Computed values

| formula | case | theory | remark | harmonic free energy of adsorption at 10 Pa (200 °C) [eV] | harmonic free energy of adsorption at 10 Pa (300 °C) [eV] | harmonic free energy of adsorption at 10 Pa (400 °C) [eV] |
|---|---|---|---|---|---|---|
| Hdmap adsorbed on Al-terminated Ni2Al3(10-11) | Hdmap: 1-dimethylamino-2-propanol | r2SCAN+rVV10//rev-vdW-DF2 | the same calculation in rev-vdW-DF2 missed its lab check on binding energies | -0.04 | 0.26 | 0.54 |
| SiF3CH3 adsorbed on Pt(111) | - | optB88-vdW//rev-vdW-DF2 | the same calculation in rev-vdW-DF2 missed its lab check on binding energies | 0.72 | 0.94 | 1.16 |
| Si2Cl6(ads) on the mixed Mo–Si termination of tetragonal MoSi2(110) | - | optB88-vdW//rev-vdW-DF2 | the same calculation in rev-vdW-DF2 missed its lab check on binding energies | -0.75 | -0.48 | -0.21 |
| atomic F adsorbed on Al/Cu-terminated θ-CuAl2(101) | - | optB88-vdW//rev-vdW-DF2 | the same calculation in rev-vdW-DF2 missed its lab check on binding energies | -4.48 | -4.28 | -4.08 |
| F_ad on the Co/Si-terminated (110) facet of CoSi2 | - | rev-vdW-DF2 | this method missed its lab check on binding energies | -4.07 | -3.86 | -3.65 |
| Al(acac)I2 adsorbed on Al/Cu-terminated η2-CuAl(001) (axes b < c < a) | acac: acetylacetonate | optB88-vdW//rev-vdW-DF2 | the same calculation in rev-vdW-DF2 missed its lab check on binding energies; some starts fell apart, so it may be short-lived | -1.02 | -0.69 | -0.37 |
| HfF4 adsorbed on the Hf/N-terminated HfN(100) surface | - | r2SCAN+rVV10//rev-vdW-DF2 | the same calculation in rev-vdW-DF2 missed its lab check on binding energies | -2.65 | -2.38 | -2.12 |
| C2H6/Ir(100) adsorption system | - | optB88-vdW//rev-vdW-DF2 | the same calculation in rev-vdW-DF2 missed its lab check on binding energies | 0.60 | 0.79 | 0.98 |
| CH3N(CH3)CH2CHNCH3 adsorbed on Al-terminated NiAl(100) | - | RPBE//rev-vdW-DF2 | the same calculation in rev-vdW-DF2 missed its lab check on binding energies | -0.14 | 0.19 | 0.52 |
| SiCl3I adsorbate on a Ni/Si-terminated NiSi(010) slab (bulk axes b < a < c) | - | rev-vdW-DF2 | this method missed its lab check on binding energies | 0.65 | 0.90 | 1.15 |
| C2H4 adsorbed on Rh(100) | - | optB88-vdW//rev-vdW-DF2 | the same calculation in rev-vdW-DF2 missed its lab check on binding energies | -0.23 | 0.00 | 0.24 |